1. pristine Mo(110) compared to a-SiO2 with a surface OH density of 4.1 per nm², initial uptake of tricarbonyl(trimethylenemethane)ruthenium after the inhibitor acetylacetone (enol) (100 Pa; a full layer wherever it stays), precursor pressure of 10 Pa: transition-state theory on optB88-vdW//r2SCAN+rVV10 (no better than guessing on published processes) (remark: r2SCAN+rVV10 missed its lab check on sticking probabilities; first steps on ideal surfaces, not a film's selectivity; one patch of a glass that a learned potential made; the reference surface relaxed to a lower form; the slab has a lower form; this approach missed its lab check on selectivity; uptake on Mo(110) may be too high) base-10 logarithm of the uptake rate on Mo(110) relative to SiO2 at 150 °C -27.5